Computed values

| formula | space group | case | method | remark | result |
|---|---|---|---|---|---|
| Ni₇HgC₃₂O₃₂ | R3 | - | DD-r2SCANH with spin-orbit coupling | - | computed band gap 6.0 eV |
| HfAsS | Immm | - | DFT (r2SCAN) | - | volume 19 Å³ per atom |
| Zn₂TeSe | P4̄m2 | interstitial silver atom | r2SCAN+rVV10 | - | volume that one added Ag atom takes up 20.4 Å³; change of the cell's net moment with one Ag atom added 0.00 μB |
| Cu₄Ba₃As₄ | C2/m | - | DFT (r2SCAN) | - | magnetic moment 0.0 μB per atom |
| TiGaNaO₄ | Pmmn | - | r2SCAN+U | - | magnetic moment 0.0 μB per atom |
| Ba4AlSi3 | Pmm2 | (001) surface | DFT (r2SCAN) | - | surface energy 0.3 J/m² |
| MgSr₂TeO₆ | C2/m | - | hybrid DFT (HSE06) | - | computed band gap 4.7 eV |
| Pa₃Ge | Pm3̄m | - | DFT (r2SCAN) | - | volume 22 Å³ per atom |
| Pb₂Rb₂Te₃ | Pnma | - | r2SCAN+rVV10 | - | formation energy -0.8 eV per atom |
| O3-ScNaO₂(101̄4) surface | R3̄m | - | DFT (r2SCAN) | - | adsorption energy of H2O by the try's functional -0.68 eV |
| PbBaOTe(0 0 1) surface | C2/m | - | DFT (r2SCAN) | on (001), next to Ba, O and Pb | energy of H2's fragments side by side in r2SCAN 0.99 eV |
| CdMgSi₂P₄ | I4̄ | - | G0W0 with spin-orbit coupling | - | computed band gap 2.3 eV |
| Li₂RbPS₄ | I4̄2m | - | r2SCAN+rVV10 | - | computed least direct gap 2.78 eV |
| WC-type ZrSe | P-6m2 | - | DFT (PBEsol) | - | bulk modulus 132 GPa |
| Cr₄Al₃Mg₄BiS₁₆ | P2/m | - | hybrid DFT (HSE06) | - | volume 20 Å³ per atom |
| ScHf3N4 | Pm-3m | - | DFT (r2SCAN) | - | volume 11 Å³ per atom |